First-principles data

1. 4H-SiC (space group P63mc, #186), boron-beryllium pair (B(C)–Be(Si)), 4H polytype, charge 0, spin 1/2, on the hexagonal site of Si and the quasi-cubic site of C, about Cs symmetry, nucleus: Si with 4 C at 1.86 to 1.90 Å, 3.68 Å from the atom with the most spin, mean of 2 alike: r²SCAN on HSE06 geometries (remark: this charge is never the stable one; probably depends on the cell's size) net spin on the atom (in its Voronoi cell) 0.001 electrons
2. HfO2 (space group Pca21), Ti on Hf's site next to interstitial H, charge 0, spin 1/2, about C1 symmetry, nucleus: Hf with 7 O at 2.03 to 2.23 Å, 3.89 Å from the atom with the most spin: PBEsol on HSE06 geometries (remark: the electron may be partly the host's own) net spin on the atom (in its Voronoi cell) 0.005 electrons